Calculated properties

| Crystal | Case | Functional | Remark | Result |
|---|---|---|---|---|
| CH<sub>3</sub>N(CH<sub>3</sub>)CH<sub>2</sub>CHN(CH<sub>3</sub>)CH<sub>3</sub>(ads) → CH<sub>3</sub>N(CH<sub>3</sub>)CHCH<sub>2</sub>(ads) + N(CH<sub>3</sub>)<sub>2</sub>(ads) on NiSi(010) (Ni–Si termination, axis order b < a < c) | - | RPBE//rev-vdW-DF2 | not checked against measurements | reaction energy with each species adsorbed separately -1.02 eV |
| HfSiO<sub>4</sub> in non-crystalline form | reaction Hf-O + HBr → Hf-Br + H-O of one molecule with one Hf-O bond, 3-bond average, typical sites | r2SCAN+rVV10 | this method missed its lab check on reaction energies; a learned potential made the glass; the search is unsure in glasses with a metal; many such bonds gave no path; at some sites the attacked bond doesn't fully break | Δ<sub>r</sub>E relative to the infinitely separated molecule and glass, negative if exoergic 0.84 eV |
| the reaction AlH(CH3)2* + CuCl* → AlH(CH3)2Cl* + Cu* on Al/Cu-terminated η2-CuAl(001) (axes b < c < a) | - | optB88-vdW//rev-vdW-DF2 | this method puts whole depositions too far uphill | reaction energy with each species adsorbed separately 0.10 eV |
| O-assisted conversion of cod* into cyclo[CH<sub>2</sub>CH<sub>2</sub>CHCHCH<sub>2</sub>CHCHCH]* + OH* on Rh(100) | cod: 1,5-cyclooctadiene | optB88-vdW//rev-vdW-DF2 | not checked against measurements | reaction energy with each species adsorbed separately -0.55 eV |
| porous OSG (SiCOH) with CH3/Si = 2/3 (Si<sub>27</sub>C<sub>18</sub>O<sub>45</sub>H<sub>54</sub> cell) | reaction Si-O + H2S → Si-SH + H-O of one molecule with one Si-O bond, representative scissile bond of 1.61 Å, attacked Si center 4-fold coordinated by O, departing O 2-fold by Si with a bond angle of 149° | r2SCAN+rVV10 | this method missed its lab check on reaction energies; the glass is a bond-switching model | Δ<sub>r</sub>E relative to the infinitely separated molecule and glass, negative if exoergic 1.01 eV |
| α-cristobalite SiO<sub>2</sub>(101) terminated by 4.9 non-geminal single silanol groups per nm² | reaction O-V(NMe2)3* → O-V(NMe2)(NMeCH2)* + HNMe2 (hydrogen transfer between ligands; following O-H* + V(NMe2)4 → O-V(NMe2)3* + HNMe2; the grafted V is bonded to one O of the surface), A = 1.63 nm² per surface cell | HSE06-D3(BJ)//r2SCAN+rVV10 | not checked against measurements; the initial surface has a lower form; the reference surface isn't in its lowest form | reaction energy including product desorption 1.34 eV; reaction energy to the adsorbed products, before desorption 0.42 eV |
| the reaction Al(CH3)* → Al* + CH3* on Al-terminated γ-TiAl(110) precovered with 15.3 Al per nm² | 1.37 nm² cell | rev-vdW-DF2 | this method puts whole depositions too far uphill | reaction energy with each species adsorbed separately -0.04 eV |
| reaction Al(CH3CH(CH2)CH3)2(Me-amd)* → Al(CH3CH(CH2)CH3)2* + Me-amd* on Al-terminated Ni2Al3(10-11) | Me-amd: N,N'-dimethylacetamidinate | RPBE//rev-vdW-DF2 | this method puts whole depositions too far uphill | reaction energy with each species adsorbed separately -0.73 eV |
| reaction AlCpCl* → Al(Cp)* + Cl* on Al-terminated NiAl(100) | - | r2SCAN+rVV10//rev-vdW-DF2 | this method puts whole depositions too far uphill; an adsorbate's ring lies on the surface, and has nearly left its metal | reaction energy with each species adsorbed separately -0.11 eV |
| the reaction Al(CH3CH(CH2)CH3)2(Cp)* → Al(CH3CH(CH2)CH3)2* + (Cp)* on Al/Ru-terminated RuAl(110) | - | rev-vdW-DF2 | this method puts whole depositions too far uphill; an adsorbate's ring lies on the surface, and has nearly left its metal | reaction energy with each species adsorbed separately -0.26 eV |
| hydroxylated rutile-SnO<sub>2</sub>(110) carrying 4.7 terminal OH nm⁻² and 4.7 bridging OH nm⁻² | reaction O-H* + SiH3(NiPr2) → O-SiH3* + HNiPr2 (first ligand exchange), A = 1.29 nm² per surface cell | rev-vdW-DF2//r2SCAN+rVV10 | not checked against measurements; other bonds change too; sensitive to the slab's thickness | energy of reaction between isolated reactants and isolated products -0.61 eV |
| decomposition of surface-bound SiCl<sub>2</sub> to surface-bound SiCl and Cl on Si-terminated Mo<sub>3</sub>Si(110) bearing an Cl precoverage of 4.4 per nm² | in-plane cell area 1.35 nm² | optB88-vdW//rev-vdW-DF2 | not checked against measurements | reaction energy with each species adsorbed separately -0.04 eV |
| Al(CH<sub>3</sub>)<sub>2</sub>ClI* → Al(CH<sub>3</sub>)<sub>2</sub>I* + Cl* on the Al-terminated D0₂₃ ZrAl<sub>3</sub>(110) surface | - | RPBE//rev-vdW-DF2 | this method puts whole depositions too far uphill | reaction energy with each species adsorbed separately -0.07 eV |
| breakdown of SiICH<sub>3</sub> already adsorbed on Si/Ti-terminated Ti<sub>5</sub>Si<sub>3</sub>(0001) into CH<sub>3</sub>* and SiI* | - | RPBE//rev-vdW-DF2 | not checked against measurements; the program warned about an electronic state | reaction energy with each species adsorbed separately -0.09 eV |
| GeSe in non-crystalline form | reaction Ge-Ge + CH3OH → Ge-OCH3 + H-Ge of one molecule with one Ge-Ge bond, scission of a representative 2.47 Å Ge–Ge bond, attacked end attached to 2 Se and 2 Ge, leaving end to 2 Se and 2 Ge at 91°, 102° and 151° relative to the scissile bond | r2SCAN on r2SCAN+rVV10 geometries | the same calculation in r2SCAN+rVV10 missed its lab check on reaction energies; a learned potential made the glass; other bonds change too | Δ<sub>r</sub>E relative to the infinitely separated molecule and glass, negative if exoergic 1.97 eV |
| (10-14) MgCl<sub>2</sub> surface | ligand transfer Cl* + Hdmae → dmae* + HCl (dmae = 2-dimethylaminoethoxide), which hands dmae to a top Mg atom (originally bonded to 5 Cl), surface area of 1.56 nm² per cell | ωB97M-V//r2SCAN+rVV10 | not checked against measurements; the product has a lower form | E<sub>rxn</sub>, isolated reactants to isolated products -0.45 eV; product desorption energy 0.32 eV |